Simulation summary

r2SCAN+rVV10 with PBEsol's Born charges and ε∞ predicts that TiO2 in the rutile structure with Ti partially replaced by Ba and Ta (1 and 2, respectively, in 16 formula units) (lowest arrangement found, stress-free, space group P1, the ideal rutile cell's axes a ≤ b, single domain at 0 K and fixed strain) (remark: this method missed its lab check; the rutile cell is partly reconstructed; the rutile cell can't hold a distortion that may lower it; the cell is polar, so this may be a frozen ferroelectric's response; undoped rutile TiO2 comes out much too soft) has an εr along c between E = −1 and +1 MV/cm of 182, a dielectric polarization induced by a c-axis bias of 1 MV/cm of the stiffer polarity of 14.06 μC/cm2, a stored energy per unit volume at 1 MV/cm applied along c in the stiffer sense of 6.74 J/cm³, a field-induced polarisation along c at 1 MV/cm, softer sense of 18.02 μC/cm2 and an energy storage density at 1 MV/cm in the softer direction along the c axis of 9.76 J/cm³.